With DFT-HSE06, we obtain for PbAl₂Fe₃ (P-6m2) a magnetic moment of 1.2 μB/atom.
With MS2, we obtain for NbCr (Pm-3m) (in the TiNb lattice) a magnetic moment of 0.4 μB/atom.
With AM05, we obtain for MgMn2Au2Sn (Imm2) (remark: not the ground state) a magnetic moment of 1.3 μB/atom.
With DFT-HSE06, we obtain for γ′-tetranickel nitride (under biaxial strain of +2.4% in the (001) plane) (remark: doubtful: the cells may be in different spin or electronic states, so their differences needn't come from the stated change) a magnetic moment of 0.6 μB/atom.
Calculations on vanadium diselenide (P6₃mc) with BEEF-vdW yield a magnetic moment of 0.3 μB/atom.
With DFT-HSE06, we obtain for Ni₂Pt₃Ru (P3m1) a magnetic moment of 1.0 μB/atom.
With HSEsol, we obtain for ordered CuSn₀.₅Si₀.₅O₃ (Pmm2) (remark: not the ground state) a magnetic moment of 0.2 μB/atom.
With HSEsol, we obtain for InCrCu₂O₄ (C2/m) (remark: not the ground state) a magnetic moment of 0.0 μB/atom.
Calculations on PtMn₃ (Pm-3m) with DFT-HSE06 yield a magnetic moment of 2.9 μB/atom.
Calculations on Al₂CoMn₂Fe (I4/mmm) with DFT-r2SCAN yield a magnetic moment of 1.8 μB/atom.
With r2SCAN+D3(BJ), we obtain for Sn₃V₂S₇Se₃ (P3m1) a magnetic moment of 0.1 μB/atom.
With DFT-PBEsol, we obtain for HgMn₃Te₄ (Pm) (remark: not the ground state) a magnetic moment of 1.8 μB/atom.